{"formula": "monoclinic HfTaNbN3", "sg": "P21/m, #11", "case": "under uniaxial strain of -1.6% in the [100] direction", "xc": "WC", "electronic DOS in a window of about ±0.4 eV centered on the Fermi energy [states/eV per atom]": 0.302}
{"formula": "orthorhombic RbTeSeO6", "sg": "Imma, #74", "case": "fixed CsTeSeO6 cell", "xc": "r2SCAN", "electronic DOS in a window of about ±0.4 eV centered on the Fermi energy [states/eV per atom]": 0.086}
{"formula": "monoclinic TiCrN2", "sg": "P2/m, #10", "case": "+1.5% shear, axes [001] and [010]", "xc": "PBEsol", "electronic DOS in a window of about ±0.4 eV centered on the Fermi energy [states/eV per atom]": 0.427, "spin polarisation in the vicinity of the Fermi level [%]": 0.41, "largest local spin magnetic moment μ_spin [μB]": 2.210, "energy relative to the unstrained structure [meV atom⁻¹]": 1.291, "shear stress τ [GPa]": 3.117}
{"formula": "hexagonal TiMoN2", "sg": "P-6, #174", "xc": "r2SCAN", "electronic DOS in a window of about ±0.4 eV centered on the Fermi energy [states/eV per atom]": 0.162}